Computed values

Pb$_{4}$GeS$_{3}$Se$_{2}$ (I4mm, #107) / LDA / ΔH$_{f}$: -0.50 eV per atom
ordered YSi$_{0.5}$Ge$_{1.5}$ (C222$_{1}$, #20) / rev-vdW-DF2 (remark: doubtful: it includes the strain energy of another functional's geometry) / alloy formation enthalpy from the I41/amd parent compounds YSi$_{2}$ and YGe$_{2}$: 17.43 meV per atom
IrCoZnGa (F$\bar{4}$3m, #216) / PBEsol / ΔH$_{f}$: -0.27 eV per atom
ordered Ba$_{0.5}$Sr$_{0.5}$Te (R3m, #160) / PBEsol / average electron effective mass: 0.47 m_0
Ta$_{8}$Hg (I4/mmm, #139) / r2SCAN / atomic volume: 18.2 Å³ per atom
La$_{3}$Y$_{3}$Zn$_{3}$AlGa$_{2}$ (Imm2, #44) / r2SCAN / min. optical phonon freq. at Γ (imag. as negative): 47.23 1/cm
ZnAlSbS (R3m, #160) / PET-OMAD-S (machine-learned potential) / elastic constant C$_{44}$: 26.59 GPa / Poisson's ratio (Hill): 0.288 / longitudinal sound velocity v$_{l}$ (polycrystalline): 4.651 km/s / transverse acoustic velocity v$_{T}$ in polycrystalline form: 2.539 km/s / Θ$_{D}$ (elastic): 291.4 K
anticotunnite Li$_{2}$O / HISS / calculated minimum direct band gap: 8.608 eV
Co$_{2}$VSi$_{3}$ (P$\bar{4}$m2, #115) / HSE06 / atomic volume: 12.7 Å³ per atom
BaAg$_{5}$ (P6/mmm, #191) / PBEsol / density of states within about 0.2 eV of the Fermi energy: 0.491 states/eV per atom / direction-averaged Drude plasma frequency: 5.006 eV / ab-plane unscreened plasma frequency: 3.803 eV / Drude plasma energy ħω_p along the c axis: 6.801 eV / direction-averaged resistivity scaling figure of merit (ρ$_{0λ}$): 13.77 10⁻¹⁶ Ω m² / basal-plane ρλ: 18.59 10⁻¹⁶ Ω m²
CaMgVI$_{6}$ (P312, #149) / rVV10 / atomic volume: 35.7 Å³ per atom
CaYAgIn (F$\bar{4}$3m, #216) / r2SCAN / density of states within about 0.2 eV of the Fermi energy: 0.488 states/eV per atom / Fermi velocity averaged over the Fermi surface: 5.948 10⁵ m/s / direction-averaged Drude plasma frequency: 4.452 eV / direction-averaged resistivity scaling figure of merit (ρ$_{0λ}$): 15.11 10⁻¹⁶ Ω m²